Calculated properties

the originally bare (0001) face of alpha-Al2O3 after uptake of 15.3 HF molecules per square nanometer (surface unit cell of 1.37 nm²) was studied in r²SCAN+rVV10 (remark: a rebuilt layer, which a real surface needn't reach; from a provisional projection), where its mean ICOHP per F-Al bond, added F with 2 Al neighbors equals -5.10 eV and its mean ICOBI per F–Al bond, added F with 2 Al neighbours equals 0.35.